Calculated properties

| compound | space group | method | result | expt. |
|---|---|---|---|---|
| ScAsTe | Pnma | hybrid DFT (HSE06) | calculated least direct gap 0.58 eV; calculated band gap with spin-orbit coupling 0.47 eV | - |
| Fe3Sn4 | C2/m | DFT (r2SCAN) | volume 19.1 Å³/atom | - |
| Pd3Se | Cmcm | DFT (r2SCAN) | top edge of the filled d states -0.83 eV | - |
| monoclinic C5Nb6 | - | DFT (r2SCAN) | density 7.62 g/cm³; energy above competing phases -66 meV/atom; cohesive energy 7.66 eV/atom; states at Fermi level 0.36 per eV per atom | - |
| V8MoTc2 | C2/m | r2SCAN+DMFT at 600 K with a fixed double counting, paramagnetic | paramagnet's gap by DMFT 0.0 eV; mass enhancement by DMFT 1.20; electronic heat capacity coefficient γ by DMFT, per formula unit 27.7 mJ/(mol K²); largest instantaneous local moment along one axis by DMFT 1.84 μB; paramagnet's largest lasting local moment along one axis by DMFT 0.20 μB | - |
| Heusler-type Mn3Si | - | DFT (r2SCAN) | density 7.12 g/cm³; energy above competing phases 80 meV/atom; cohesive energy 3.79 eV/atom; states at Fermi level 0.52 per eV per atom | density = 6.6 g/cm³ (cubic) |
| GaN2Ti4 | Cmcm | DFT (r2SCAN) | bulk modulus 195 GPa | - |
| defect chalcopyrite CdGa2Se4 | - | AFQMC on cohesion (with the RPA's size correction) | cohesive energy by AFQMC 3.245 eV per atom; share of the cohesive energy that comes from correlation 43 % | - |